| formula | system | method | remark | Al-C bond length in the transition state (breaking bond) [Å] | ν_imag of the transition state (magnitude, slab frozen) [cm^-1] | net QTAIM charge on the adsorbate in the transition state [e] | E_ZPE(TS) − E_ZPE(IS) [eV] |
|---|---|---|---|---|---|---|---|
| adsorbed Al(CH3)3 splitting into adsorbed Al(CH3)2 and adsorbed CH3 on the Al-terminated (100) facet of RuAl, precovered with 1.9 PF3 nm⁻² | slab cell with a surface area of 1.07 nm² | rev-vdW-DF2 | - | 3.56 | 162 | -0.30 | -0.05 |
| reaction Al(C2H5)(acac)* → Al(acac)* + C2H5* on Al/Cu-terminated η2-CuAl(001) (axes b < c < a) | acac: acetylacetonate | rev-vdW-DF2 | the barrier may be too low, as DFT didn't follow the whole path; a much lower path may exist | 3.35 | 2 | -0.43 | -0.04 |